compound, space group, system, theory, ionization energy [eV]
Ga2Al2NP3, P3m1, "(11-20) surface, 5.5 Å film", DFT (PBEsol), 5.59
RhAsTe(010) surface, "Pca2₁, no. 29", 12.3 Å slab, HSE06 hybrid DFT, 5.21